Relaxed structures from a DFT study of one impact of a neutral 25 eV Ar atom on Si(111), with one CH3 on each top Si atom; incident along the normal, aimed at a point 0.1 Å from the highest Si atom, on a line that passes 0.96 Å from H 2.3 Å above the top and 0.99 Å from H 2.3 Å above the top

They can include metastable forms, forms that only their symmetry keeps from distorting, and reference structures, such as a clean host or a free molecule. Many lattices were held, and may come from another functional. Learned potentials proposed many of the starting structures, and made any amorphous part.

A slab after an impact (9 C, 36 H and 72 Si atoms), relaxed in r2SCAN with the first 27 atoms held:
117
Lattice="5.7655 9.9861 0 -11.531 0 0 0 0 28" pbc="T T F"
H -9.612 1.111 2
H -5.769 1.111 2
H -1.925 1.111 2
H -7.69 4.44 2
H -3.847 4.44 2
H -0.003 4.44 2
H -5.769 7.769 2
H -1.925 7.769 2
H 1.919 7.769 2
Si -9.609 1.11 3.495
Si -5.766 1.11 3.495
Si -1.922 1.11 3.495
Si -7.687 4.438 3.495
Si -3.844 4.438 3.495
Si 0 4.438 3.495
Si -5.766 7.767 3.495
Si -1.922 7.767 3.495
Si 1.922 7.767 3.495
Si -7.687 0 4.28
Si -3.844 0 4.28
Si 0 0 4.28
Si -5.766 3.329 4.28
Si -1.922 3.329 4.28
Si 1.922 3.329 4.28
Si -3.844 6.657 4.28
Si 0 6.657 4.28
Si 3.844 6.657 4.28
Si -3.837 0.011 6.637
Si 0.002 0.004 6.63
Si -5.754 3.299 6.624
Si -1.918 3.333 6.637
Si 1.873 3.305 6.641
Si -3.916 6.584 6.644
Si -0.082 6.699 6.629
Si 3.85 6.71 6.627
Si -1.935 9.876 6.616
Si -7.621 2.107 7.361
Si -3.832 2.224 7.437
Si -0.015 2.205 7.433
Si 1.887 5.67 7.365
Si -3.873 8.793 7.367
Si 0.016 8.885 7.438
Si 3.856 8.903 7.427
Si -5.865 5.484 7.503
Si -1.949 5.53 7.474
Si -8.452 3.997 8.575
Si -3.833 8.761 9.693
Si -7.713 2.15 9.83
Si -3.824 2.236 9.798
Si 0.055 2.238 9.785
Si 1.866 5.603 9.847
Si 0.008 8.885 9.795
Si 3.875 8.917 9.785
Si -5.783 5.536 9.888
Si -1.881 5.507 9.856
Si -9.623 0.954 10.427
Si -5.732 1.105 10.592
Si -1.88 1.145 10.579
Si -3.836 4.436 10.639
Si -1.902 7.748 10.565
Si -5.759 7.77 10.583
Si 1.953 7.85 10.6
Si 0.061 4.418 10.704
Si -7.682 4.474 10.802
Si -9.606 0.921 12.725
Si -5.784 1.192 12.944
Si -1.883 1.207 12.94
H -9.632 2.38 12.863
Si -5.747 7.82 12.936
Si -1.932 7.814 12.915
Si -3.845 4.454 13.002
Si 1.931 7.916 12.951
Si 0.2 4.563 13.081
Si -7.903 4.576 13.159
Si -7.683 0.036 13.697
Si 0.008 0.045 13.711
Si -3.826 0.135 13.743
Si -3.835 6.692 13.729
Si 0.001 6.802 13.72
Si -5.879 3.394 13.802
Si -1.812 3.411 13.797
Si 3.857 6.814 13.771
C 1.9 4.215 14.013
H -9.637 3.232 14.494
H 1.882 4.955 14.833
C -3.783 0.008 15.64
C -11.391 0.22 15.6
C -7.777 0.166 15.597
C -3.805 6.695 15.628
C -0.02 6.866 15.627
C -5.866 3.254 15.703
C -1.925 3.355 15.694
C -7.552 6.814 15.674
H -8.319 1.073 15.889
H 0.436 1.245 15.856
H 2.8 9.333 15.946
H -6.775 0.225 16.035
H -5.216 2.438 16.037
H -2.887 2.937 16.008
H -0.538 5.997 16.048
H -6.762 6.122 15.984
H -4.609 6.074 16.034
H -2.854 6.304 16.006
H 0.994 6.88 16.04
H -3.937 7.704 16.032
H -0.534 7.767 15.983
H -2.526 9.296 16.044
H -4.869 9.533 16.015
H 1.055 9.555 16.021
H -0.814 0.014 16.102
H -3.63 0.973 16.133
H -1.13 2.749 16.141
H -6.875 3.048 16.076
H -1.86 4.364 16.117
H 4.24 7.803 16.064
H -5.517 4.176 16.177
H 3.051 6.489 16.158
